r2SCAN+U run on Cu2NiO3 (Pmmn) finished: ΔH_f = -0.93 eV/atom